DFT results

1. Ba3SrPb2S8 (C2, No. 5), keeping the Ba3SrSn2S8 lattice: HISS calculated Eg (direct) 3.204 eV
2. Mg4ZnO5 (Immm), at 4 GPa: TM calculated Eg (direct) 3.809 eV